Task: estimate the PBEsol result for a neutral cobalt-on-manganese antisite (Co_Mn) in Al4Co2Mn in R-3m, rhombohedral (supercell of 42 atoms).
Answer: electronic DOS in a window of about ±0.4 eV centered on the Fermi energy 0.532 states/eV per atom, spin polarization near the Fermi level -0.54 %, total spin magnetic moment of the cell 2.859 μ_B and largest on-site spin moment 2.664 μ_B

Task: estimate the MS-PBEl result for a neutral niobium-on-tantalum antisite (Nb_Ta) in NbSbTa2 in P42/mmc, tetragonal (32-atom supercell, referenced to the pure elements) (remark: doubtful: it includes the strain energy of another functional's geometry).
Answer: formation energy E_f -0.28 eV

Task: estimate the r2SCAN result for a neutral H interstitial in Sr8AsP5 in I-4 (28-atom cell, from the pure elements).
Answer: formation energy E_f -0.67 eV

Q: What does HSE12s give for the B4TaV (11-20) surface in P6/mmm, hexagonal (film thickness 6.1 Å)?
A: The work function Φ is 5.08 eV.

Q: What does r2SCAN give for neutral interstitial copper (Cu_i) in In2N4ScY in C2/m, monoclinic (supercell of 32 atoms)?
A: The maximum host-atom displacement is 0.505 Å.

Q: What does PBEsol give for the Al5CoPd4 (101) surface in P4/mmm, tetragonal (film thickness 8.7 Å)?
A: The surface energy σ is 2.06 J m-2.

Task: estimate the r2SCAN result for a neutral hafnium-site vacancy (V_Hf) in Al4C6HfZr2 in R3m, rhombohedral (52-atom supercell, referenced to the pure elements).
Answer: formation energy E_f 9.17 eV

Q: What does r2SCAN give for the Pd4RhZn5 (101) surface in P4/mmm, tetragonal (film thickness 11.9 Å)?
A: The surface energy σ is 1.83 J m-2.

Q: What does TASK give for Pb substituting for Na (site 1 of 2) in KNa2LaCl6 in R3 (1 in 6)?
A: The calculated largest spacing between adjacent energy levels near the Fermi level is 3.415 eV and the calculated energy gap between occupied and unoccupied states is 2.116 eV.

Task: estimate the HSE06+D3(BJ) result for a substitutional bismuth impurity at the selenium site (Bi_Se) (site 3 of 7) in Mo3Se7TeTi in P1, triclinic (substituted fraction x = 1/14).
Answer: electronic DOS in a window of about ±0.4 eV centered on the Fermi energy 0.301 states/eV per atom

Task: estimate the GAM result for AuScSn in P63mc, hexagonal.
Answer: calculated bandgap 0.00 eV

Task: estimate the LDA result for the Heusler Pd2ScSn (110) surface in Fm-3m, cubic (film thickness 11.5 Å).
Answer: electronic DOS in a window of about ±0.2 eV centered on the Fermi energy 0.487 states/eV per atom

Q: What does PET-MAD-S 1.6 (machine-learned potential) give for Sc5CuSe2S6 in R3m?
A: The mean atomic volume is 21.9 Å^3/atom.

Q: What does optB88-vdW give for AuBi6Pd3Sb2 in R-3, rhombohedral?
A: The electronic DOS in a window of about ±0.4 eV centered on the Fermi energy is 0.434 states/eV per atom.

Task: estimate the PET-OMat-S (machine-learned potential) result for the Ga2In2IrSr (001) surface in Pmma, orthorhombic (film thickness 7.3 Å).
Answer: surface energy σ 0.57 J m-2

Q: What does r2SCAN give for a substitutional gold impurity at the cobalt site (Au_Co) in AlCo2Si2 in P-3m1, trigonal (substituted fraction x = 1/12)?
A: The a-axis length is 3.935 Å, the c lattice constant is 4.627 Å, the average bond length at the dopant site (11 nearest neighbors) is 2.609 Å and the change in cell volume per atom is 3.104 %.

Task: estimate the r²SCAN+D3(BJ) result for a sheet of RhSb3S8 in R-3m (1 layer).
Answer: electronic DOS in a window of about ±0.2 eV centered on the Fermi energy 0.481 states/eV per atom

Task: estimate the r2SCAN result for the CHf2 (001) surface in Fd-3m, cubic (film thickness 13.8 Å).
Answer: surface energy σ 2.03 J m-2

Q: What does r2SCAN give for the (001) surface of LiO2 in Pbca (11.0 Å film)?
A: The surface energy σ is 0.41 J m-2.

Q: What does r2SCAN give for CoIr3Pd2Y8 in Pm, monoclinic?
A: The heat of formation is -0.73 eV atom⁻¹.

Q: What does vdW-DF2 give for a substitutional iron impurity at the palladium site (Fe_Pd) (site 2 of 3) in Pd3RhTe6 in R3, rhombohedral (substituted fraction x = 1/12)?
A: The spin polarization near the Fermi level is -4.77 %, the total spin magnetic moment of the cell is 1.121 μ_B and the largest on-site spin moment is 1.151 μ_B.

Q: What does PBEsol give for a neutral tellurium-site vacancy (V_Te) (site 1 of 2) in InScTe2 in R3m, rhombohedral (28-atom supercell, referenced to the pure elements)?
A: The formation energy E_f is 2.85 eV.

Q: What does r²SCAN+SOC give for the Ca2N5W2 (001) surface in C2/m, monoclinic (film thickness 11.4 Å)?
A: The work function Φ is 2.72 eV.

Task: estimate the r2SCAN result for the AuOP2Y2 (110) surface in C2/m, monoclinic (film thickness 3.8 Å).
Answer: average distance from each atom to its closest neighbor 2.191 Å, height difference between the highest and lowest nuclei in the film 3.990 Å and smallest interatomic separation 2.064 Å